Computed values

crystal, symmetry, case, method, result
CuPt, P4/mmm, -, r²SCAN, calculated electronic band gap 0.00 eV
(100) SrZnNF surface, P4/nmm, film 5.5 angstroms in thickness, AM05, surface energy 1.03 J m⁻²